Calculated properties

| compound | system | functional | remark | result |
|---|---|---|---|---|
| amorphous 2:3:1 indium-gallium-zinc oxide | In atom (bonded to 5 O; 3.59 Å from the defect) at an O vacancy (charge 0; the missing O was bonded to 2 In and 2 Ga; nearest metals In at 1.9 Å, Ga at 1.9 Å, Ga at 2.4 Å, In at 2.4 Å and In at 3.6 Å) | r2SCAN | such values missed their lab check, which had only other elements; a learned potential made the glass | ¹¹⁵In nuclear quadrupole coupling constant (C_Q) 290 MHz; ηQ 0.50 |
| a free-standing (111) film of 6 cation layers cut from polar orthorhombic (Pca21) ZrO2 | polar axis c, with 1 × (OH⁻ added on the positive face and H⁺ added on the negative face), doped with 2 Y for Zr and 1 O vacancy per 46 Å² cell, dopants in the outermost cation layer at the polarization's negative face | r2SCAN+rVV10 | not checked against measurements; includes a lasting rearrangement of the host | mean doping-induced bond-vector change in cation layer 1 from the positive polar face 0.00 angstrom; mean doping-induced bond-vector change in cation layer 2 from the positive polar face 0.00 angstrom; mean doping-induced bond-vector change in cation layer 3 from the positive polar face 0.01 angstrom; mean doping-induced bond-vector change in cation layer 4 from the positive polar face 0.02 angstrom; mean doping-induced bond-vector change in cation layer 5 from the positive polar face 0.11 angstrom; mean doping-induced bond-vector change in cation layer 6 from the positive polar face 0.63 angstrom |